Computed values

When the gas-phase reaction Ru(allyl)2(CO)2 + NH3 → Ru(allyl)(NH2)(CO)2 + propene is calculated with ωB97M(2)//PBE0-D3(BJ) (remark: not checked against measurements), the ΔrH(298 K) is 98.0 kJ/mol.
We ran CCSD(T)//PBE0-D3(BJ) on the gas-phase reaction SnH3(OEt) → SnH2 + EtOH (remark: not checked against measurements) and found that its ΔrH(298 K) is 89.9 kJ/mol.
We ran PW6B95-D3(BJ)//ωB97X-D3(BJ) on the gas-phase insertion ScBr3 + SiH2 → Sc(SiH2Br)Br2 (remark: the same calculation in ωB97M-V missed its lab check on transition metals' reaction enthalpies; the bond is only partly broken in the product) and found that its reaction enthalpy ΔHr (298 K) is -178.4 kJ/mol.
We ran ωB97M-V//PBE0-D3(BJ) on the gas-phase reaction Y(NEt2)3 + NH3 → Y(NH2)(NEt2)2 + HNEt2 (remark: not checked against measurements) and found that its ΔrH(298 K) is 9.5 kJ/mol, its reaction Gibbs energy, ΔrG, at T = 298 K and p = 1 bar is -11 kJ/mol, its reaction Gibbs energy, ΔrG, at T = 500 K and p = 1 bar is -26 kJ/mol and its reaction Gibbs energy, ΔrG, at T = 700 K and p = 1 bar is -41 kJ/mol.